DFT results

We ran TASK on a near-interface Ge vacancy in SiO2/Si0.75Ge0.25(001) (Si0.75Ge0.25 pseudomorphic to Si) (7.7 Å into the Si0.75Ge0.25 from interface 1, at a site bonded to 1 Ge + 3 Si) (remark: one site in one model; one charge is only metastable; the same calculation in HSE06 missed its lab check) and found that its transition level above valence band of Si0.75Ge0.25 (+1/0) is -0.20 eV.
We ran DFT (r2SCAN) on a Si vacancy near the interface of HfO2/SiO2 on Si0.75Ge0.25(001) strained to Si (1.7 Å into the Si0.75Ge0.25 from interface 1, the upper (001) face of Si0.75Ge0.25 against SiO2, at a site bonded to 1 Ge + 3 Si) (remark: one site in one model; one charge is only metastable; a nearby site is lower; a lower state of another sort isn't counted; includes a wider rearrangement of the stack; not converged with the cell's size; an unsure charge correction; the same calculation in HSE06 missed its lab check) and found that its transition level above valence band of Si0.75Ge0.25 (0/-4) is -0.14 eV and its transition level above valence band of Si0.75Ge0.25 (-2/-4) is -0.67 eV.
When interstitial H near the interface of pseudomorphic Si0.75Ge0.25 on Si(001) (4.1 Å into the Si from interface 1, bonded to 2 Si at charge +1, bonded to 1 Si at charge -1) is calculated with hybrid DFT (HSE06) (remark: one site in one model; its depth differs with its charge; this method missed its lab check), the transition level above valence band of Si0.75Ge0.25 (+1/-1) is 0.52 eV, the transition level below conduction band of Si0.75Ge0.25 (+1/-1) is 0.39 eV, the transition level above valence band of Si (+1/-1) is 0.78 eV and the transition level below conduction band of Si (+1/-1) is 0.34 eV.